Simulation summary

Within DFT (r2SCAN), Y4MgAg2Au [R-3m, rhombohedral] is found to have an interband ε2 (3 eV) of 7.9 and an interband ε2 (5 eV) of 5.3.
Within DFT (r2SCAN), CuAgZn4 [P4/mmm, tetragonal] is found to have an interband ε2 (3 eV) of 14 and an interband ε2 (5 eV) of 3.2.
Within DFT (r2SCAN), Ca2Ag5Zn4 [Fmmm, orthorhombic] is found to have an interband ε2 (3 eV) of 4.3 and an interband ε2 (5 eV) of 3.7.
PtAu2Zn2 [Cmmm, orthorhombic] was studied in DFT (r2SCAN), where its interband ε2 (3 eV) equals 11 and its interband ε2 (5 eV) equals 6.0.
La2PdGe [Amm2] was studied in DFT (r2SCAN), where its interband ε2 (3 eV) equals 12 and its interband ε2 (5 eV) equals 8.9.
Rh2SnP [P21/c, monoclinic] was studied in DFT (r2SCAN), where its interband ε2 (3 eV) equals 15 and its interband ε2 (5 eV) equals 12.
Within DFT (r2SCAN), Ca2Rh4CuSb3 [P-4m2, tetragonal] is found to have an interband ε2 (0.5 eV) of 51, an interband ε2 (0.75 eV) of 35, an interband ε2 (1 eV) of 34, an interband ε2 (1.25 eV) of 31, an interband ε2 (1.5 eV) of 22 and an interband ε2 (2 eV) of 13.
Within DFT (r2SCAN), Ti4CoGe [P4/mcc, tetragonal] is found to have an interband ε2 (3 eV) of 20 and an interband ε2 (5 eV) of 9.8.
Within DFT (r2SCAN), V3AuC2 [P63/mmc, hexagonal] is found to have an interband ε2 (0.5 eV) of 63, an interband ε2 (0.75 eV) of 37, an interband ε2 (1 eV) of 42, an interband ε2 (1.25 eV) of 53, an interband ε2 (1.5 eV) of 40 and an interband ε2 (2 eV) of 22.
Within DFT (r2SCAN), Y4Ga2Sn5 [P2/m, monoclinic] is found to have an interband ε2 (0.5 eV) of 38, an interband ε2 (0.75 eV) of 30, an interband ε2 (1 eV) of 29, an interband ε2 (1.25 eV) of 35, an interband ε2 (1.5 eV) of 34 and an interband ε2 (2 eV) of 22.
Within DFT (r2SCAN), CaNi3B2 [P6422, hexagonal] is found to have an interband ε2 (3 eV) of 9.4 and an interband ε2 (5 eV) of 8.0.
Y3Rh2Ge7 [Cmmm, orthorhombic] was studied in DFT (r2SCAN), where its interband ε2 (0.5 eV) equals 59, its interband ε2 (0.75 eV) equals 42, its interband ε2 (1 eV) equals 34, its interband ε2 (1.25 eV) equals 25, its interband ε2 (1.5 eV) equals 25 and its interband ε2 (2 eV) equals 23.
Dy4Co3Ga16 [P4/mmm, tetragonal] was studied in DFT (r2SCAN), where its interband ε2 (3 eV) equals 24 and its interband ε2 (5 eV) equals 8.7.
Within DFT (r2SCAN), Hf2CBi [P63/mmc] is found to have an interband ε2 (3 eV) of 10 and an interband ε2 (5 eV) of 13.
VPt [P4/mmm, tetragonal] was studied in DFT (r2SCAN), where its interband ε2 (0.5 eV) equals 37, its interband ε2 (0.75 eV) equals 26, its interband ε2 (1 eV) equals 28, its interband ε2 (1.25 eV) equals 30, its interband ε2 (1.5 eV) equals 39 and its interband ε2 (2 eV) equals 41.
Pd2Ag6Au [P42/mnm, tetragonal] was studied in DFT (r2SCAN), where its interband ε2 (3 eV) equals 7.3 and its interband ε2 (5 eV) equals 4.1.